Simulation summary

Q: What does r2SCAN+rVV10//rev-vdW-DF2 give for the reaction SiIN(CH3)2* → N(CH3)2* + SiI* on Mo/Si-terminated tetragonal MoSi2(110) (remark: not checked against measurements; an adsorbate has partly split)?
A: The reaction energy (each species adsorbed separately) is 0.33 eV.